First-principles data

RhNi2Mg3 in P4/mmm by MACE-MPA-0 (machine-learned potential) → volume 15 Å³ per atom
NaSrAlH6 in F-43m, +1.5% shear deformation between [001] and [110] by DFT (PBEsol) → energy relative to the unstrained cell 0.206 meV/atom, shear stress 0.406 GPa